Compound; Space group; Case; Functional; Remark; Result
CaGeO3 wollastonite; -; gap: HSE06, wavelength: 589, thickness: 500; r²SCAN; -; calculated Kane parameter E_p for the transition across the lowest direct bandgap 0.55 eV
RbPbIO6; P6322; -; r²SCAN; -; calculated Kane parameter E_p for the transition across the lowest direct bandgap 0.02 eV
geikielite (MgTiO3); R-3; gap: HSE06, wavelength: 589, thickness: 500; r²SCAN; -; calculated Kane parameter E_p for the transition across the lowest direct bandgap 0.01 eV
Ba3MnTa2O9; P-3m1; -; r²SCAN; -; calculated Kane parameter E_p for the transition across the lowest direct bandgap 0.00 eV
Ca3Mo2O7; Cc; -; r2SCAN+U; -; "calculated Kane parameter E_p for the transition across the lowest direct bandgap 0.00 eV; calculated optical absorption edge minus bandgap 0.16 eV; Δn(589 nm) 1.774; real refractive index (589 nm) 1.63"
pyrochlore Y2Ti2O7; Fd-3m; gap: HSE06, wavelength: 589, thickness: 500; r²SCAN; -; calculated Kane parameter E_p for the transition across the lowest direct bandgap 1.81 eV
CdSc2S4; Fd-3m; gap: HSE06, wavelength: 589, thickness: 500; r²SCAN; -; calculated Kane parameter E_p for the transition across the lowest direct bandgap 1.08 eV
Ag2HgSiO4; Fmm2; -; r2SCAN+rVV10; -; calculated Kane parameter E_p for the transition across the lowest direct bandgap 0.30 eV
quadruple perovskite NdCu3Fe4O12; -; -; r2SCAN+U; 4f levels left out; "calculated Kane parameter E_p for the transition across the lowest direct bandgap 0.21 eV; calculated optical absorption edge minus bandgap 0.04 eV; Δn(589 nm) 0.000; real refractive index (589 nm) 2.24"
Sr(N3)2; Fddd; -; r²SCAN; -; calculated Kane parameter E_p for the transition across the lowest direct bandgap 0.01 eV
CsMnH3; P6_3/mmc; -; r²SCAN; -; calculated Kane parameter E_p for the transition across the lowest direct bandgap 0.00 eV
CaV3O7; Pnma; -; r2SCAN+U; -; "calculated Kane parameter E_p for the transition across the lowest direct bandgap 0.00 eV; calculated optical absorption edge minus bandgap 0.14 eV; Δn(589 nm) 0.280; real refractive index (589 nm) 2.18"
In2O3; Pnma; -; r2SCAN+rVV10; -; calculated Kane parameter E_p for the transition across the lowest direct bandgap 0.00 eV
RbInW2O8; P-3m1; -; r²SCAN; -; calculated Kane parameter E_p for the transition across the lowest direct bandgap 0.00 eV
KYW2O8; C2/m; -; r²SCAN; -; calculated Kane parameter E_p for the transition across the lowest direct bandgap 0.07 eV
Cu2MgSiSeS3; Pmn2_1; -; r2SCAN+rVV10; -; calculated Kane parameter E_p for the transition across the lowest direct bandgap 0.79 eV
GeSi3; P-4m2; -; r²SCAN; -; calculated Kane parameter E_p for the transition across the lowest direct bandgap 0.21 eV
V2O3; Ibca; -; r2SCAN+U; -; "calculated Kane parameter E_p for the transition across the lowest direct bandgap 0.00 eV; calculated optical absorption edge minus bandgap 0.29 eV; Δn(589 nm) 0.133; real refractive index (589 nm) 2.37"
orthorhombic Bi4Ti3O12; Aea2; -; r²SCAN; -; calculated Kane parameter E_p for the transition across the lowest direct bandgap 0.00 eV
Ca2CdP2; Cmc2_1; -; r²SCAN; -; calculated Kane parameter E_p for the transition across the lowest direct bandgap 0.44 eV
HfZr2N4; Cmcm; -; r²SCAN; -; calculated Kane parameter E_p for the transition across the lowest direct bandgap 0.00 eV
BaSi6ON8; Imm2; gap: HSE06, wavelength: 589, thickness: 500; r²SCAN; -; calculated Kane parameter E_p for the transition across the lowest direct bandgap 0.19 eV
PaTaO5; C2/c; -; r²SCAN; -; calculated Kane parameter E_p for the transition across the lowest direct bandgap 0.00 eV
chalcopyrite CuGaS2; I-42d; -; r2SCAN+rVV10; -; calculated Kane parameter E_p for the transition across the lowest direct bandgap 1.62 eV